{"formula": "rock salt ZrC", "sg": "No. 225", "xc": "PW91", "density of states within about 0.2 eV of the Fermi level [states/eV per atom]": 0.153, "mean Fermi velocity [10⁵ m/s]": 5.603}
{"formula": "Fe1 Pt1", "sg": "No. 221", "xc": "PBEsol", "remark": "not the ground state", "density of states within about 0.2 eV of the Fermi level [states/eV per atom]": 1.405, "mean Fermi velocity [10⁵ m/s]": 3.158, "spin polarisation near the Fermi level [%]": -81.04, "largest spin moment on one atom [μB]": 2.938, "expt.": "Fe1 Pt1 (CuAuI type, P4/mmm): ordered moment = 2.8 μB (for Fe, 300 K, atomically ordered)"}
{"formula": "Se1 Te1 Ti1", "case": "sheet, uniaxial Δa/a_0 = +2%, with a the shortest lattice vector", "xc": "rSCAN", "density of states within about 0.2 eV of the Fermi level [states/eV per atom]": 0.341}
{"formula": "Hg1 N1 Sb1 Ti1", "sg": "No. 156", "xc": "MS2", "remark": "doubtful", "density of states within about 0.2 eV of the Fermi level [states/eV per atom]": 0.119}